Calculated properties

Formula, Symmetry, Case, Method, Remark, Result
MgY2Au(110) slab, P4/mmm, slab thickness = 7.8 Å, mBEEF, -, work function 3.7 eV
HfNi2Si2(100) slab, P4/nmm, slab thickness = 7.4 Å, r2SCAN, -, work function 4.5 eV
Y2BiO2, I4/mmm, "Zr_{Bi} center, site fraction 1/5", vdW-DF, doubtful: it includes the strain energy of another functional's geometry, substitution energy 2.4 eV
CdHgZnSe3(010) slab, Cm, slab thickness = 4.2 Å, PET-OMat-S (machine-learned potential), -, surface formation energy 0.2 J m-2
BaCuAs(100) slab, I41md, slab thickness = 4.4 Å, HSE06, doubtful: it includes the strain energy of another functional's geometry, surface formation energy 0.6 J m-2
Rh2Cu5, P-1, "neutral H_{i} center, in the copper-rich limit, using a cell of 28 atoms", HSE06, doubtful: it includes the strain energy of another functional's geometry, defect formation enthalpy ΔH_f -0.1 eV
Hf4SnC2Bi, P-6m2, "neutral O_{i} center, 32-atom supercell", r2SCAN+rVV10, -, DOS near E_F (about ±0.4 eV) 0.346 states/eV per atom
Cr3GaC2, P63/mmc, "neutral Ga_{Cr} center (6-fold site), 48-atom supercell, elemental reference states", BEEF-vdW, doubtful: it includes the strain energy of another functional's geometry, defect formation enthalpy ΔH_f 2.9 eV
MgPtPdAl, F-43m, "(110) surface, 4.4 Å film", HSE06, doubtful: it includes the strain energy of another functional's geometry, surface formation energy 1.2 J m-2
Ga3N2P, P3m1, "neutral V_{Ga} center (next to 1 N), 24-atom supercell", r2SCAN+D3(BJ), -, DOS near E_F (about ±0.4 eV) 0.171 states/eV per atom
Na5AuBr3Cl, Cm, -, HSE06, -, average distance from Cl to its 6 nearest neighbors 2.889 Å; average distance from Br to its 6 nearest neighbors 2.981 Å
Nb2VWC3, R3m, "neutral W_{V} center, 28-atom supercell", HSEsol, -, DOS near E_F (about ±0.4 eV) 0.281 states/eV per atom
Mg3NiIn3Ge2, P-62m, -, PBEsol, without LO-TO splitting, highest-frequency Γ mode without LO–TO splitting 209 cm-1
RbHgSbSe3, P21/c, "In_{Hg} center, site fraction 1/4", SCAN, doubtful: it includes the strain energy of another functional's geometry, substitution energy -0.3 eV
IrPtNi2Al4, I4mm, "(100) surface, 4.1 Å film", HSE06, doubtful: it includes the strain energy of another functional's geometry, surface formation energy 1.9 J m-2
TiBrI2, Amm2, -, rev-vdW-DF2, -, DOS near E_F (about ±0.4 eV) 0.869 states/eV per atom
HfCu2In, Fm-3m, "(110) surface, 6.7 Å film", r2SCAN, -, surface formation energy 1.6 J m-2
LuPo(110) slab, Fm-3m, slab thickness = 8.7 Å, PBEsol, -, DOS near E_F (about ±0.2 eV) 1.051 states/eV per atom
CsRbPdSe2(100) slab, Imm2, slab thickness = 11.5 Å, HISS, -, calculated E_g^dir 1.086 eV
In4AlPAs4(100) slab, I-4m2, slab thickness = 4.2 Å, r2SCAN, -, electron affinity (EA) 3.5 eV
PdSe6I2, P-1, "sheet, 2 layers", HSE06+D3, -, ionization energy 6.3 eV
Si3Ge2Sn(100) slab, I-4m2, H-terminated 6.0 Å slab, HISS, -, electron affinity (EA) 3.1 eV
ilmenite-type ZnGeO3, -, "Ni_{Ge} center, site fraction 1/8", GW (G0W0@r2SCAN), -, calculated largest energy gap near the Fermi level 3.920 eV; calculated energy of the lowest unoccupied state relative to the highest occupied state 3.920 eV
CoAgAl, I4mm, "(100) surface, 8.7 Å film", r2SCAN, -, average nearest-neighbor distance ⟨d_NN⟩ 2.485 Å; distance between the top and bottom atomic planes of the slab 7.933 Å; shortest interatomic distance 2.328 Å
Ag8Te23SI8, P1, -, PBEsol, doubtful: it relaxed to a cell whose proportions differ from the given one's by over 8%, calculated largest energy gap near the Fermi level 0.691 eV; calculated energy of the lowest unoccupied state relative to the highest occupied state 0.691 eV
Ca2TiRh4As3, P-4m2, -, r2SCAN, -, a 4.048 Å; unit cell dimension c 10.79 Å
LiCu3TiTe4, P-43m, "neutral Li_{Ti} center, 36-atom supercell, elemental reference states", r2SCAN+SOC, doubtful: it includes the strain energy of another functional's geometry, defect formation enthalpy ΔH_f 2.0 eV
TaAuAg, -, "(110) thin film, thickness ~8 Å, Mg replacing the outermost Ag atoms", HSE06, -, work function 4.3 eV
TaNbWAl9, Fmm2, "Si_{Al} center (next to 8 Al, 2 Nb, 1 Ta and 1 W), site fraction 1/27", r2SCAN+SOC, -, substitution energy 0.8 eV
ordered Ba0.5Sr0.5Te(11-20) slab, R3m, slab thickness = 11.7 Å, HSE06, -, calculated electronic band gap 2.6 eV
ScCoPdAl(110) slab, F-43m, slab thickness = 4.3 Å, PBEsol, -, surface formation energy 1.5 J m-2
ordered Ba0.5Sr0.5F(11-20) slab, R-3m, slab thickness = 11.0 Å, HISS+SOC, -, calculated electronic band gap 0.0 eV